First-principles data

Task: estimate the r2SCAN+rVV10 result for the reaction SiH3Me → SiH2Me* + H* (opening one of the surface's Si-O bonds; SiH3Me = methylsilane) on dried amorphous SiO2 surface exposing strained Si sites (free OH density 1.4 nm⁻²) (1.45 nm² cell) (remark: one patch of a glass that a learned potential made; the slab has a lower form).
Answer: Bader charge of the reacting O atom at the transition state -1.66 e and Bader charge of the reacting H atom at the transition state -0.76 e

Task: estimate the r2SCAN+rVV10 result for the reaction Ru(C6H6)(chd) → C12H13Ru* + H* (by C-H scission; Ru(C6H6)(chd) = (benzene)(1,3-cyclohexadiene)ruthenium) on OH-terminated a-WO3 (4.1 OH/nm²) as a model for tungsten native oxide (1.46 nm² cell) (remark: one patch of a glass that a learned potential made).
Answer: Bader charge of the reacting O atom at the transition state -1.14 e, Bader charge of the reacting W atom at the transition state 2.79 e, Bader charge of the reacting C atom at the transition state -0.64 e and Bader charge of the reacting H atom at the transition state 0.46 e

Task: estimate the r2SCAN+rVV10 result for the reaction O-H* + Ru(tmm)(CO)3 → O-Ru(CO)3(tmm·H)* (Ru(tmm)(CO)3 = tricarbonyl(trimethylenemethane)ruthenium) at a full inhibitor layer of 3-hexyne (bound by hexyne + H* → C6H11*; 2.8 per nm²), less one molecule per cell, on Cu native-oxide surrogate, Cu2O(100) with 5.6 bridging OH per square nanometer (1.43 nm² cell).
Answer: Bader charge of the reacting O atom at the transition state -1.13 e, Bader charge of the reacting H atom at the transition state 0.45 e, Bader charge of the reacting Ru atom at the transition state 1.01 e and Bader charge of the reacting C atom at the transition state -0.19 e

Q: What does r2SCAN+rVV10 give for the reaction OH* + BuSH → SBu* + H2O (BuSH = butanethiol) on amorphous InGaZnO4 with 6.9 OH/nm² (1.16 nm² cell) (remark: one patch of a glass that a learned potential made; the slab has a lower form)?
A: The Bader charge of the reacting O atom at the transition state is -1.22 e, the Bader charge of the reacting S atom at the transition state is -0.52 e and the Bader charge of the reacting H atom at the transition state is 0.50 e.

Task: estimate the r2SCAN+rVV10 result for the reaction O-H* + Ru(EtCp)2 → O-Ru(EtCp)* + EtCpH (Ru(EtCp)2 = bis(ethylcyclopentadienyl)ruthenium) at a full inhibitor layer of acetic acid (bound by AcOH + OH* → C2H3O2* + H2O; 6.7 per nm²), less one molecule per cell, on amorphous HfO2 with 6.7 OH per nm² (1.19 nm² cell) (remark: a surface atom is drawn up, over an unknown barrier; an unconfirmed saddle; one patch of a glass that a learned potential made).
Answer: Bader charge of the reacting O atom at the transition state -1.20 e, Bader charge of the reacting H atom at the transition state 0.38 e, Bader charge of the reacting Ru atom at the transition state 0.82 e and Bader charge of the reacting C atom at the transition state -0.17 e

Q: What does r2SCAN+rVV10 give for the reaction [C2F3O2]* + Mo(CO)6 → [C2F3O2]Mo(CO)5* + CO at a full inhibitor layer of CF3COOH (bound by CF3COOH + NH2* → C2O2F3* + NH3; 3.4 per nm²), less one molecule per cell, on amorphous Si3N4 with 4.3 NH2 and 4.3 NH per nm² (1.16 nm² cell) (remark: one patch of a glass that a learned potential made; the slab has a lower form)?
A: The Bader charge of the reacting O atom at the transition state is -1.21 e, the Bader charge of the reacting Mo atom at the transition state is 1.45 e and the Bader charge of the reacting C atom at the transition state is 1.15 e.

Q: What does r2SCAN+rVV10 give for the reaction O-[C3H9Si]* + MoF6 → O-MoF5* + [C3H9Si]F at a full inhibitor layer of (dimethylamino)trimethylsilane (bound by SiMe3(NMe2) + H* → SiC3H9* + C2H7N; 2.7 per nm²), less one molecule per cell, on amorphous Al2O3 with 7.2 OH/nm² (1.11 nm² cell) (remark: an unconfirmed saddle; one patch of a glass that a learned potential made; the slab has a lower form)?
A: The Bader charge of the reacting O atom at the transition state is -1.35 e, the Bader charge of the reacting Si atom at the transition state is 3.00 e, the Bader charge of the reacting Mo atom at the transition state is 3.15 e and the Bader charge of the reacting F atom at the transition state is -0.71 e.

Q: What does r2SCAN+rVV10 give for the reaction O-H* + SiMe3(NMe2) → O-SiMe3* + HNMe2 (SiMe3(NMe2) = (dimethylamino)trimethylsilane) on amorphous TiO2 with 4.1 OH/nm² (1.46 nm² cell) (remark: one patch of a glass that a learned potential made)?
A: The Bader charge of the reacting O atom at the transition state is -1.11 e, the Bader charge of the reacting H atom at the transition state is 0.44 e, the Bader charge of the reacting Si atom at the transition state is 2.98 e and the Bader charge of the reacting N atom at the transition state is -1.28 e.

Q: What does r2SCAN+rVV10 give for the reaction O-[C3H9Si]* + MoCl5 → O-MoCl4* + [C3H9Si]Cl at a full inhibitor layer of (dimethylamino)trimethylsilane (bound by SiMe3(NMe2) + H* → SiC3H9* + C2H7N; 3.9 per nm²) on amorphous Ta2O5 with 4.7 OH/nm² (1.27 nm² cell) (remark: an unconfirmed saddle; one patch of a glass that a learned potential made; other bonds change too; the slab has a lower form)?
A: The Bader charge of the reacting O atom at the transition state is -1.09 e, the Bader charge of the reacting Si atom at the transition state is 2.94 e, the Bader charge of the reacting Mo atom at the transition state is 2.22 e and the Bader charge of the reacting Cl atom at the transition state is -0.64 e.

Q: What does r2SCAN+rVV10 give for the reaction O-H* + SiMe3(NMe2) → O-SiMe3* + HNMe2 (first ligand exchange) on hydroxylated wurtzite ZnO(0001) with 5.6×10¹⁴ cm⁻² bridging OH groups (1.08 nm² cell) (remark: the polar slab has an unscreened field)?
A: The Bader charge of the reacting O atom at the transition state is -1.46 e, the Bader charge of the reacting H atom at the transition state is 0.61 e, the Bader charge of the reacting Si atom at the transition state is 3.01 e and the Bader charge of the reacting N atom at the transition state is -1.21 e.

Q: What does r2SCAN+rVV10 give for the reaction O-H* + MoOF4 → O-MoOF3* + HF on disordered RuO2 layer on Ru(0001), with 3.8 OH per nm² (a model of ruthenium's native oxide) (1.57 nm² cell) (remark: one patch of a glass that a learned potential made)?
A: The Bader charge of the reacting O atom at the transition state is -1.04 e, the Bader charge of the reacting H atom at the transition state is 0.69 e, the Bader charge of the reacting Mo atom at the transition state is 2.89 e and the Bader charge of the reacting F atom at the transition state is -0.74 e.

Q: What does r2SCAN+rVV10 give for the reaction [C2H3O2]* + Ru(tmm)(CO)3 → [C2H3O2]Ru(tmm)(CO)2* + CO (Ru(tmm)(CO)3 = tricarbonyl(trimethylenemethane)ruthenium) at a full inhibitor layer of acetic acid (bound by AcOH + OH* → C2H3O2* + H2O; 4.5 per nm²), less one molecule per cell, on hydroxylated monoclinic ZrO2(-111), with 4.5 bridging OH per nm² (1.33 nm² cell) (remark: an unconfirmed saddle)?
A: The Bader charge of the reacting O atom at the transition state is -1.25 e, the Bader charge of the reacting Ru atom at the transition state is 0.90 e and the Bader charge of the reacting C atom at the transition state is 1.15 e.

Task: estimate the r2SCAN+rVV10 result for the reaction [C4H10O3P]* + Mo(cht)(CO)3 → [C4H10O3P]Mo(cht)(CO)2* + CO (Mo(cht)(CO)3 = tricarbonyl(cycloheptatriene)molybdenum) at a full inhibitor layer of butylphosphonic acid (bound by BuPO3H2 → PC4H10O3* + ½ H2; 5.6 per nm²), less one molecule per cell, on bare TiN(100) (1.78 nm² cell) (remark: a spectator ligand has slipped on or left its metal).
Answer: Bader charge of the reacting O atom at the transition state -1.48 e, Bader charge of the reacting Mo atom at the transition state 1.35 e and Bader charge of the reacting C atom at the transition state 1.18 e

Q: What does r2SCAN+rVV10 give for the reaction [C5H6O2]H* + Ru(dmpd)2 → [C5H6O2]Ru(dmpd)* + Hdmpd (Ru(dmpd)2 = bis(2,4-dimethylpentadienyl)ruthenium) at a full inhibitor layer of acetylacetone (enol) (bound by Hacac → C5H7O2* + ½ H2; 2.5 per nm²) on Ru(0001) (clean surface) (1.57 nm² cell)?
A: The Bader charge of the reacting O atom at the transition state is -1.15 e, the Bader charge of the reacting H atom at the transition state is 0.48 e, the Bader charge of the reacting Ru atom at the transition state is 0.85 e and the Bader charge of the reacting C atom at the transition state is -0.16 e.

Q: What does r2SCAN+rVV10 give for the reaction O-H* + MoCl5 → O-MoCl4* + HCl at a full inhibitor layer of (dimethylamino)trimethylsilane (bound by SiMe3(NMe2) + H* → SiC3H9* + C2H7N; 2.5 per nm²) on amorphous Si2N2O slab bearing NH2 (1.7 nm⁻²), OH (3.4 nm⁻²) and NH (3.4 nm⁻²) (1.18 nm² cell) (remark: one patch of a glass that a learned potential made; the slab has a lower form)?
A: The Bader charge of the reacting O atom at the transition state is -1.34 e, the Bader charge of the reacting H atom at the transition state is 0.50 e, the Bader charge of the reacting Mo atom at the transition state is 2.16 e and the Bader charge of the reacting Cl atom at the transition state is -0.45 e.